{"formula": "SrCaNCl", "sg": "No. 164", "xc": "PET-OMat-S (machine-learned potential)", "Hill-averaged shear modulus G_H [GPa]": 34.97, "Hill Young's modulus E_H [GPa]": 84.96, "elastic stiffness c11 [GPa]": 104.5, "elastic stiffness c12 [GPa]": 28.71, "elastic stiffness c13 [GPa]": 20.39, "elastic stiffness c33 [GPa]": 99.38}
{"formula": "MgSn4Se5", "sg": "No. 12", "xc": "SevenNet-l3i5 (machine-learned potential)", "Hill-averaged shear modulus G_H [GPa]": 21.73, "Hill Young's modulus E_H [GPa]": 56.43, "Poisson's ratio ν_H in the Hill approximation": 0.298, "longitudinal sound velocity v_l (polycrystalline) [km s⁻¹]": 3.685, "polycrystalline shear wave velocity [km s⁻¹]": 1.976, "Θ_D (elastic) [K]": 219.9}